MnCo7 (Fm-3m) by SevenNet-l3i5 (machine-learned potential) => shear modulus (Hill average) 89.13 GPa, Young's modulus (Hill average) 223.8 GPa, elastic constant C11 201.4 GPa, elastic constant C12 128.3 GPa, elastic constant C44 159.5 GPa, Poisson's ratio (Hill average) 0.256
hexagonal PbTe (lead telluride) (P63/mmc), initialized in the wurtzite phase by RPA@r²SCAN => formation energy -0.26 eV per atom; vs lab value: PbTe (Fm-3m): formation enthalpy -70.71 kJ/mol, or -0.3664 eV/atom
Hf10PdPt (C2/m) by DFT (r2SCAN) => density of states within about 0.4 eV of the Fermi level 1.056 states/eV per atom, shear modulus (Hill average) 46.94 GPa, Young's modulus (Hill average) 124.2 GPa, Poisson's ratio (Hill average) 0.323, longitudinal speed of sound in a polycrystal 3.589 km/s, transverse speed of sound in a polycrystal 1.834 km/s
orthorhombic Ga2AlPAs2 (Imm2), (010) biaxial strain, ε = -2% by DFT-PBEsol => longest distance from P to its first shell of neighbours 2.374 Å, strain normal to the (010) plane 1.273 %
orthorhombic W2Co3PtNi2 (Pmm2) by N12 => volume 12.1 Å³ per atom
Nb3Ni2 (P63/mmc), +2.25% shear strain between [11-20] and [0001] by hybrid DFT (HSE06) => theoretical band gap 0.00 eV
rhombohedral YFe3 (R-3m) by DFT (r2SCAN) => magnetic moment 1.63 μB per atom; vs lab value: saturation moment per atom 1.25 μB
tetragonal AgYF4 (P4/mmm) by DFT (r2SCAN) => onset of strong absorption (10 per μm) 6.198 eV, reflectance at 589 nm 5.381 %, refractive index at 589 nm 1.604, extinction coefficient at 589 nm 0.000, refractive index at 193 nm 1.828, extinction coefficient at 193 nm 0.258